DFT results

Crystal; Symmetry; System; Theory; Lattice constant c [Å]; Density [g/cm³]; Mean distance to the nearest neighbour [Å]; Shortest distance from Cd to its first shell of neighbours [Å]; Longest distance from Cd to its first shell of neighbours [Å]; Strain normal to the (100) plane [%]; expt.
CdSiP2; I-42d; +2% biaxial strain in the (100) plane; r²SCAN; 10.69; 3.880; 2.347; 2.578; 2.584; -1.981; "unstrained CdSiP2 (chalcopyrite, I-42d): density = 3.97 g/cm³ (pycnometric); unstrained CdSiP2 (tetragonal, I-42d): a = 5.678, c = 10.423 Å"